Q: What does r2SCAN molecular dynamics give for the recoil ejection of H from the surface of H/W(110) at a coverage of 7.1 atoms/nm² (3.254 eV H recoil perpendicular to and away from the surface, outermost site, 3 H–W surface bonds, cell area 0.85 nm², 0 K, one run)?
A: The height gained by the hydrogen atom after 2.22 fs is 0.54 Å, the height gained by the hydrogen atom after 4.83 fs is 1.06 Å, the height gained by the hydrogen atom after 8.44 fs is 1.58 Å, the height gained by the hydrogen atom after 12.9 fs is 2.01 Å and the height gained by the hydrogen atom after 20.33 fs is 2.51 Å.

Task: estimate the hybrid DFT (HSE06) result for the La–W complex (La_{Hf}–W_{Hf}) in HfZrO4 (hafnium zirconate) (space group Pc, #7) (polar orthorhombic phase, Hf and Zr in alternate (001) planes, charge -1, spin 1, about C1 symmetry, nucleus: W with 7 O at 2.02 to 2.19 Å, part of the defect and with the most spin) (remark: transition-metal guests' couplings missed their lab check; the orbital term is left out, and may be large; the isotropic part lacks core polarization; in a test radical the isotropic part was over 25% off the all-electron value).
Answer: ¹⁸³W anisotropic HFCC (A∥ − A_iso)/2 8.13 MHz

Task: estimate the RPBE ΔSCF on r2SCAN+rVV10 geometries result for a Cl atom (bonded to 3 Co of the surface) of the adsorbed product of the step MoO2Cl2 → MoO2Cl* + Cl* on bare Co(0001) (coverage 1.19 per nm²) (remark: not checked against measurements; the product may have lower forms).
Answer: ΔBE(Cl 2p3/2) vs. Cl bonded to Mo in MoO2Cl2(g) (adsorbate-free surface work function Φ added) -2.96 eV

Task: estimate the r2SCAN+rVV10//rev-vdW-DF2 result for CH3CH2OH adsorbed on the Mo(110) surface with 2.3 preadsorbed Cp ligands per nm² (cell cross-section 1.75 nm^2) (remark: the same calculation in rev-vdW-DF2 missed its lab check on clean surfaces).
Answer: binding energy to the surface (negative if bound) -0.90 eV

Q: What does PBE0-D3(BJ)//ωB97X-D3(BJ) give for the gas-phase reaction Ir(Me-amd)(CO)2 + H2O → IrH(Me-amd)(OH)(CO)2 (Me-amd: N,N'-dimethylacetamidinate) (remark: the same calculation in ωB97M-V missed its lab check on activation energies)?
A: The Δ‡H at 298 K (singlet PES, referenced to separated reactants) is 150.2 kJ mol⁻¹.

Q: What does LDA on r2SCAN+rVV10 geometries give for a free-standing TiO2(110) thin film (rutile, P42/mnm, 6 cation layers) ((2×1) slab cell, clean, 2 Sm-for-Ti substitution and 1 V_O per 38 Å² surface unit cell, dopants at the slab centre) (remark: not checked against measurements)?
A: The solution energy (taking up bixbyite Sm2O3 and giving off rutile TiO2) is 0.734 eV per Sm and the magnitude of the change in the vacuum-level step ΔE_vac due to doping is 0.45 eV.

Task: estimate the PBEsol + Landauer transport result for the Σ7 (41-50)[0001] symmetric tilt grain boundary in hcp Hf (remark: the same calculation in r2SCAN missed its lab check; may include another fault beside the boundary; a lower structure may exist; may depend on the cell's size; the boundary is a wide layer).
Answer: area-normalized resistance 2.98 fΩ m², average electron reflection coefficient 60.9 % and Landauer conductance divided by cross-sectional area 0.2045 ×10¹⁵ S/m²

Q: What does DFT (r2SCAN) give for a Ga atom (bonded to 4 O; 3.66 Å from the defect) at interstitial H (charge -1; as a hydroxyl; nearest metals Zn at 2.4 Å, Ga at 2.4 Å, Zn at 2.4 Å, Zn at 2.6 Å and Ga at 3.2 Å) in amorphous gallium-zinc oxide (1:1 Ga:Zn) (remark: such values missed their lab check; a learned potential made the glass; metals trap two of the electrons; includes a lasting rearrangement of the glass)?
A: The ⁷¹Ga C_Q is -5.4 MHz and the electric field gradient asymmetry parameter is 0.46.

Task: estimate the r2SCAN on HSE06 geometries result for Sc on Al's site next to interstitial N in wurtzite AlN (space group P63mc) (charge +2, spin 1/2, about Cs symmetry).
Answer: total spin population on the Al atoms 0.07 electrons, total spin population on the N atoms 0.91 electrons and total spin population on the Sc atoms 0.02 electrons

Task: estimate the r2SCAN+rVV10//rev-vdW-DF2 result for the reaction 5 ScCp3(g) + 3 SiCl4(g) + 27/2 H2(g) → Sc5Si3(s) + 15 CpH(g) + 12 HCl(g) (remark: this method missed its lab check, putting depositions too far uphill).
Answer: ZPE-uncorrected reaction energy (electronic energies only) 21.02 eV, ΔG_rxn (200 °C, each gas at 1 bar) 15.72 eV, ΔG_rxn (300 °C, each gas at 1 bar) 14.47 eV and ΔG_rxn (400 °C, each gas at 1 bar) 13.31 eV

Q: What does one-shot HSE06 on r2SCAN+rVV10 orbitals and geometries give for a free-standing (110) film of 6 cation layers cut from rutile (P42/mnm) SnO2 (2×1 cell, bare, doped with 2 In for Sn and 1 O vacancy per 43 Å² cell, dopants in the second cation layer) (remark: not checked against measurements)?
A: The solution energy (taking up bixbyite In2O3 and giving off rutile SnO2) is 1.021 eV per In.

Q: What does PBE0-D3(BJ)/SMD//B3LYP-D4 give for HF2⁻ attack on a NbO(OH)2-ONbO(OH)2 cluster representing Nb2O5 with Nb–O bond rupture in aqueous medium (3 additional explicit H₂O, etchant at 1 mol L⁻¹, path starting with binding of the new group at the metal center) (remark: this method missed its lab check; rough, as its top isn't a saddle; the metal has fewer neighbors than in many solids, so may react far more easily than its film; the metal may hold too few waters; ωB97M-V's barriers on metals are below measured ones; forms with a further bridge, which can be much lower, were left out)?
A: The Gibbs energy of activation at 25 °C taken as the largest increase from the reactants or any preceding minimum is 45.7 kJ mol⁻¹ and the lg(k/s⁻¹) per bond from Eyring theory at 25 °C and c(etchant) = 1 mol/L is 4.8.